ScPd2Cd (space group Fm-3m, #225) was studied in r2SCAN, where its ΔEf equals -0.75 eV/atom. Ti4C3Te (space group P63/mmc) was studied in r2SCAN, where its ΔEf equals -0.86 eV/atom. Cd3SiO4F2 (space group Cmc21, #36) was studied in HSE06, where its ΔEf equals -2.02 eV/atom. CaZr8Mo4Sn3B20 (space group R-3m) was studied in r2SCAN, where its ΔEf equals -0.81 eV/atom. Sc6Mg2B8F (space group P3m1, #156) was studied in PBEsol, where its ΔEf equals -0.92 eV/atom. aluminum antimonate (space group P21212, #18) was studied in r²SCAN+rVV10, where its ΔEf equals -2.35 eV/atom. Y9ON6F5 (space group Cm, #8) was studied in r2SCAN, where its ΔEf equals -2.83 eV/atom. Within r2SCAN, strontium subnitride (space group R-3m, #166) is found to have a ΔEf of -0.68 eV/atom. AcTaO4 (space group P21/c) was studied in r2SCAN, where its ΔEf equals -3.43 eV/atom. Within r2SCAN, Sr5Ge3 (space group P4/ncc, #130) is found to have a ΔEf of -0.66 eV/atom. Within r2SCAN, CaPbCdHfO6 (space group R3, #146) is found to have a ΔEf of -2.35 eV/atom. Within r2SCAN, Sc2TlB3 (space group P-3m1, #164) is found to have a ΔEf of -0.67 eV/atom.